We ran r2SCAN meta-GGA on Pm5Si3 [I4/mcm] (elements: metals) and found that its lowest antisite pair formation energy is 2.75 eV.

We ran r2SCAN meta-GGA on orthorhombic ZrNiSi [Pnma, #62] (elements: metals) and found that its lowest antisite pair formation energy is 2.34 eV.